Simulation summary

crystal  space group  case  method  (110) out-of-plane strain [%]
tetragonal copper nitroprusside (C5CuFeN6O)  -  +0.8% isotropic strain within the (110) plane  r2SCAN meta-GGA  -0.232
CoIn12Ni  I4/mmm, tetragonal  -0.75% isotropic strain within the (110) plane  r2SCAN meta-GGA  0.556
tetragonal MoO2  -  -1.5% isotropic strain within the (110) plane  r2SCAN meta-GGA  0.746
Co5Pd  P4/mmm, tetragonal  +1.5% isotropic strain within the (110) plane  DFT (PBEsol)  -1.783
CuAuInAlTe4  I-4  -0.8% biaxial strain in the (110) plane  HSE06 hybrid DFT  0.641
Ca2MgPt4Ge3  P-4m2  -2% biaxial strain in the (110) plane  r2SCAN meta-GGA  4.226
ordered Ba0.5Sr0.5Cl2  P4/mmm, tetragonal  +2.4% isotropic strain within the (110) plane  HSE06 hybrid DFT  -1.357
AlCo4Ti5  P4/mmm, tetragonal  -2% isotropic strain within the (110) plane  DFT (PBEsol)  2.132
Ge2Mn2Tm  I4/mmm, tetragonal  -3% isotropic strain within the (110) plane  DFT (PBEsol)  1.746
ScPt2Ga7  I4/mmm  +1.2% biaxial strain in the (110) plane  r2SCAN meta-GGA  -1.332
Ba2HfO4  I4/mmm, tetragonal  -1% isotropic strain within the (110) plane  DFT (PBEsol)  0.742
AgCu2I4  P-42m, tetragonal  +1% isotropic strain within the (110) plane  r2SCAN meta-GGA  -0.959
Al3Co4Ti  P4/mmm, tetragonal  +2.4% isotropic strain within the (110) plane  r2SCAN meta-GGA  -1.666
Sb2SnZn  I-42d, tetragonal  -1% isotropic strain within the (110) plane  HSE06 hybrid DFT  0.607
Na2AlH5  P4/mmm  +3.6% biaxial strain in the (110) plane  HSE06 hybrid DFT  -3.407
Pt8Sn  I4/mmm, tetragonal  -0.8% isotropic strain within the (110) plane  r2SCAN meta-GGA  1.142
Zr2ScFe2Cu  I4mm  +1.2% biaxial strain in the (110) plane  r2SCAN meta-GGA  -0.783
Al2Pd5U  I4/mmm, tetragonal  +0.75% isotropic strain within the (110) plane  DFT (PBEsol)  -0.834
Ta2Mn3Al  P4/mmm  -3.6% biaxial strain in the (110) plane  DFT (PBEsol)  2.919
CeCoSb2  P4/nmm, tetragonal  -1.6% isotropic strain within the (110) plane  DFT (PBEsol)  0.859
SrRhIrGe2  I-4m2  +0.5% biaxial strain in the (110) plane  r2SCAN meta-GGA  -0.230
HfOSe  P4/nmm, tetragonal  -0.75% isotropic strain within the (110) plane  HSE06 hybrid DFT  0.472
N2O5Zr4  I4cm, tetragonal  +1% isotropic strain within the (110) plane  r2SCAN meta-GGA  -0.812
MgZr2Pt9  P4/mmm  +2% biaxial strain in the (110) plane  r2SCAN meta-GGA  -1.486